First-principles data

Within GGA-PBEsol, the In2O3Ti(100) surface (Pnma, No. 62) (6.0 Å thick) is found to have an EA of 3.08 eV.

Ni4Si4TaZr (Cmmm, No. 65) was studied in PET-OMat-S (machine-learned potential), where its cell volume per atom equals 13.3 Å³ per atom.

Neutral As on the Pd site (AsPd) (11-fold site) in AsPd5Zr (P4/mmm, No. 123) (28-atom simulation cell) was studied in HSE06 hybrid DFT, where its density of states N(E) averaged over approximately E_F ± 0.4 eV equals 0.335 states/eV per atom.

Cl2FRb (P4/mmm, No. 123) was studied in r2SCAN+rVV10, where its cell volume per atom equals 26.1 Å³ per atom.

Within GGA-PBEsol, a B atom occupying an O lattice site (BO) in Ge2La2OY2 (I4/mmm, No. 139) (1 of 5 replaced) (remark: doubtful: the average over energy may be far from the value at the Fermi level itself, and can even change the other way) is found to have a density of states N(E) averaged over approximately E_F ± 0.4 eV of 0.683 states/eV per atom.

Within HSE06 hybrid DFT, a Nb atom occupying a Hf lattice site (NbHf) in BaHf2O6Pb (Amm2, No. 38) (1 of 6 replaced) is found to have a calculated widest gap in the density of states around E_F of 4.178 eV and a calculated E_LUMO − E_HOMO of 0.000 eV.

A Mg atom occupying a Na lattice site (MgNa) in AsF6NaRb2 (Fm-3m, No. 225) (1 of 4 replaced) was studied in GGA-PBEsol, where its substitution energy E_sub equals 0.51 eV.

Within GGA-PBEsol, CdK2SiTe4 (I-42m, No. 121) (remark: doubtful) is found to have a static ε_r of 10.7.